Calculations on an O vacancy with added F near the interface of amorphous Al2O3 on amorphous In3GaZn2O8 (0.6 Å into the amorphous In3GaZn2O8 from interface 2) with r2SCAN (remark: one site in one model; shallow levels aren't counted) yield a lowest-formation-energy charge state across the whole amorphous In3GaZn2O8 band gap of 1 e.
Calculations on oxygen vacancy with 2 incorporated fluorine atoms near the interface of amorphous HfO2 on amorphous In3GaZn2O8 (0.5 Å from interface 2 on the amorphous In3GaZn2O8 side) with r2SCAN (remark: one site in one model; shallow levels aren't counted) yield a lowest-formation-energy charge state across the whole amorphous In3GaZn2O8 band gap of 0.00 e.